* LaTiO2N in I212121, #24: the Bethe-Salpeter equation for an X-ray absorption spectrum (on r2SCAN's bands) σ_abs at the first N K-edge XAS peak (BSE) 2.25 Mb